Simulation summary

Calculations on cleavage of the SrCl–Cl bond in gas-phase SrCl$_{2}$ with CCSD(T)//ωB97X-D3(BJ) (remark: not checked against measurements) yield a BDE at 0 K of 4.84 eV.
Calculations on cleavage of the CHF$_{2}$–H bond in gas-phase CH$_{2}$F$_{2}$ with CCSD(T)//ωB97X-D3(BJ) (remark: not checked against measurements) yield a BDE at 0 K of 4.32 eV.
Calculations on the gas-phase dissociation InH2Ph → InH2 + Ph with B2GP-PLYP-D3(BJ)//ωB97X-D3(BJ) (remark: not checked against measurements) yield a BDE at 0 K of 3.29 eV.
Calculations on cleavage of the SbOF–O bond in gas-phase SbO$_{2}$F with B2GP-PLYP-D3(BJ)//ωB97X-D3(BJ) (remark: not checked against measurements) yield a BDE at 0 K of 2.03 eV.